{"compound": "V2ZnPd5", "space_group": "#139", "method": "DFT-LDA", "remark": "doubtful: it includes the strain energy of another functional's geometry", "formation enthalpy [eV/atom]": -0.18}
{"compound": "IrGaS", "space_group": "#31", "method": "SOGGA", "directionally averaged hole effective mass (harmonic mean) [m_e]": 0.309, "shear modulus (VRH average) [GPa]": 92.50, "Young's modulus (Voigt–Reuss–Hill average) [GPa]": 232.8, "Poisson's ratio (Voigt–Reuss–Hill average)": 0.258, "longitudinal acoustic velocity (polycrystalline average) [km/s]": 5.240}
{"compound": "MgLaPd2Al", "space_group": "#119", "method": "HSEsol", "remark": "without LO-TO splitting", "highest optical phonon frequency at Γ [cm^-1]": 309}
{"compound": "barium zincate", "space_group": "#63", "system": "(010) plane strained biaxially by +3%", "method": "DFT (PBEsol)", "E_strained − E_unstrained [meV/atom]": 13.41, "mean in-plane stress σ_∥ (positive = tensile) [GPa]": 4.742}